Computed values

Sc₂VAsO₈ (I4̄, no. 82)
functional: GGA-PBEsol
calculated band gap: 2.49 eV

Ba₂Ni₄In₃Ga (P4̄m2, no. 115)
functional: GGA-PBEsol
calculated band gap: 0.00 eV

SO₃ (P4̄2₁c, no. 114)
functional: SOGGA11
calculated band gap: 5.90 eV

ScIn2BN4 (R3m)
functional: GGA-PBEsol
calculated band gap: 0.63 eV

Ga₅Sb₂AsTe₃ (Pmm2, no. 25)
functional: HSE
calculated band gap: 0.50 eV

CoPd₃ (R3̄m, no. 166), at 5 gigapascals
functional: r²SCAN
calculated band gap: 0.00 eV

Ba₃ZnP₂O (P4/mmm, no. 123)
functional: HSE
calculated band gap: 1.23 eV

MnN₂O₂ (P3̄m1, no. 164)
functional: GW (G0W0 from r2SCAN)
calculated band gap: 3.36 eV

FeSbO₄ (I4₁md, no. 109), AFM stacking of FM (001) layers
functional: HSE
calculated band gap: 2.76 eV

Ti₂Si₃C₅ (I4̄m2, no. 119)
functional: GGA-PBEsol
calculated band gap: 0.23 eV

ZrW₂S₄Se₂ (P3̄m1, no. 164)
functional: r2SCAN+rVV10
calculated band gap: 0.00 eV

SrAg₂SnS₃Se (P1, no. 1)
functional: GW (G0W0 from r2SCAN)
calculated band gap: 1.10 eV

CaAuO₂ (Cmmm, no. 65)
functional: GAM
calculated band gap: 0.00 eV

La4SbTe3 (Cmmm)
functional: GGA-PBEsol
calculated band gap: 0.00 eV

SrZnSi (P6̄m2, no. 187)
functional: r²SCAN
calculated band gap: 0.00 eV

KLiCdSe2 (C2/m)
functional: LMBJ
calculated band gap: 3.11 eV

Mg₃CrO₆ (R3, no. 146), using the Mg₃MoO₆ cell parameters
functional: r²SCAN
calculated band gap: 0.94 eV

Y₂ZnAl (P4/mmm, no. 123)
functional: r²SCAN
calculated band gap: 0.00 eV

Ba₂Sr₄N₃H₃ (C2/m, no. 12)
functional: MS-PBEl
calculated band gap: 2.13 eV

Cu₂InAlO₄ (P2/m, no. 10)
functional: HSE
calculated band gap: 2.10 eV

Pd₂CuAl (P4/mmm, no. 123)
functional: HSE
calculated band gap: 0.00 eV

Sr₂BiSbO₆ (R3̄, no. 148)
functional: HSE
calculated band gap: 3.32 eV

CoNi₂Hg (P4/mmm, no. 123), using the CoNi₂Zn cell parameters
functional: PBEsol+DMFT
calculated band gap: 0.00 eV

SrPdF₆ (R3̄m, no. 166)
functional: GGA-PBEsol
calculated band gap: 1.87 eV

NiCuAl₄ (P3m1, no. 156), -3% (101̄0) biaxial strain
functional: SCAN+rVV10
calculated band gap: 0.00 eV

MnAsS4 (C2/m), spins up-up-down
functional: HSE
calculated band gap: 0.00 eV

CuV₂O₆ (P1̄, no. 2), -1% [001] uniaxial strain
functional: HISS
calculated band gap: 4.37 eV

Pt₃Pd₄Sn (C2/m, no. 12)
functional: HSE
calculated band gap: 0.00 eV

POCl₃ (Pmn2₁, no. 31)
functional: GW (G0W0 from HSE06)
calculated band gap: 8.91 eV

La2Rh4FeP3 (P-4m2)
functional: HSE
calculated band gap: 0.00 eV

BaCdPCl (R3m)
functional: GGA-PBEsol
calculated band gap: 1.29 eV

PtTa₂Te₆ (C2/m, no. 12), using the PtV₂Te₆ cell parameters
functional: HSE06+D3(BJ)
calculated band gap: 0.00 eV